{"compound": "LiTl2TiBr6", "space_group": "C2/m, No. 12", "method": "r2SCAN+U+rVV10 shifted to the HSE06 gap", "calculated blueshift of the absorption onset from the bandgap [eV]": 1.03, "absorption threshold for vertical transitions at α = 10 μm⁻¹ [eV]": 3.69, "direct contribution to the absorption coefficient at 589 nm [per μm]": 0.00, "ideal solar cell efficiency for a 0.5 μm thick absorber with direct absorption only [%]": 2.5}
{"compound": "Pd12Au6Sn", "space_group": "R-3, No. 148", "method": "DFT (r2SCAN)", "plasma energy ħω_p [eV]": 3.89, "RMS Fermi velocity [×10⁵ m/s]": 3.88, "bulk resistivity × electron mean free path [×10⁻¹⁶ Ω m²]": 16.3, "ωp,min [eV]": 3.40, "maximum plasma frequency [eV]": 4.73, "resistivity × MFP along the best axis [×10⁻¹⁶ Ω m²]": 11.4}